{"compound": "m-hafnium(IV) oxide", "system": "Ca substituting for Hf adjacent to Lu substituting for Hf", "method": "DFT-r2SCAN", "binding energy of the complex (energy released on pairing) for Ca_Hf²⁻ + Lu_Hf⁻ → (Ca_Hf–Lu_Hf)³⁻ [eV]": -0.37}